| compound | space group | method | remark | formation energy per atom [eV per atom] | experimental value |
|---|---|---|---|---|---|
| Cd$_{4}$Sn$_{3}$S$_{7}$ | Imm2 | DFT-r2SCAN | - | -0.6 | - |
| AlAsO4 | C2 | MACE-MPA-0 (machine-learned potential) | - | -2.0 | AlAsO4 (P3121): formation enthalpy = -2.4721 eV/atom (298.15 K) |
| PbB$_{2}$O$_{4}$ | Cccm | DFT-r2SCAN | - | -2.2 | PbB2O4 (phase not stated): formation enthalpy = -1556 kJ/mol, or -2.304 eV/atom (298 K) |
| Sr2Ni4Mg3Zn3 | P6/mmm | LAK | doubtful: it includes the strain energy of another functional's geometry | -0.1 | - |
| CrAl5 | P-62m | SevenNet-0 (machine-learned potential) | - | -0.1 | - |
| PdNiGe$_{2}$ | P4mm | RPA@r2SCAN | - | -0.2 | - |
| Ge$_{3}$SeTe$_{2}$ | Immm | DFT-PBEsol | - | -0.1 | - |
| CoP$_{2}$ | Pa$\bar{3}$ | WC | doubtful: it includes the strain energy of another functional's geometry | -0.4 | - |
| ordered Sn$_{0.6}$Ge$_{0.1}$Si$_{0.3}$ | R3m | TPSS | doubtful: it includes the strain energy of another functional's geometry | 0.2 | - |
| InGa2AlP4 | I-4 | DFT (LDA) | doubtful: it includes the strain energy of another functional's geometry | -0.4 | - |
| In$_{2}$Al$_{2}$NAs$_{3}$ | P3m1 | DFT-PBEsol | - | -0.2 | - |
| Cr2MoAg12 | I4/m | DFT-PBEsol | - | 0.3 | - |
| Y$_{2}$TeO$_{6}$ | I$\bar{4}$2m | rMS-RPBEl | - | -2.2 | - |
| Ti$_{2}$Co$_{3}$NiSi$_{4}$ | C222 | SevenNet-l3i5 (machine-learned potential) | - | -0.7 | - |
| IrPb$_{2}$ | Fm$\bar{3}$m | MACE-MPA-0 (machine-learned potential) | - | 0.2 | - |
| ZnPbSn$_{2}$O$_{6}$ | R3 | MACE-MPA-0 (machine-learned potential) | - | -1.5 | - |
| Sn$_{4}$BiAs$_{2}$ | P1 | DFT-PBEsol | - | 0.0 | - |
| VAu | R-3m | PET-OMat-S (machine-learned potential) | - | 0.2 | - |
| Ni$_{2}$Ag$_{6}$In | Immm | DFT-PBEsol | - | 0.1 | - |
| Nb$_{2}$PtPd$_{3}$ | Pmm2 | RPA@r2SCAN | - | -0.5 | - |
| Cu$_{2}$MoCl$_{6}$ | R3 | rev-vdW-DF2 | - | -0.8 | - |
| Tl$_{2}$PbSe$_{3}$ | C2/m | DFT-PBEsol | - | -0.3 | - |
| TaO$_{2}$ | P$\bar{3}$m1 | r2SCAN+rVV10 | - | -2.5 | - |
| Sn7Si2C3 | P3m1 | DFT-r2SCAN | - | 0.6 | - |